DFT results

With GGA-PBEsol, we obtain for ZrTi2N3 (P-3m1, #164) (ordering with P3m1 symmetry, 17% of pairs unlike) a ΔE_f of -1.92 eV per atom.
Calculations on BaCd2PAs (P4mm, #99) with GGA-PBE yield a calculated direct gap E_g,dir of 0.476 eV.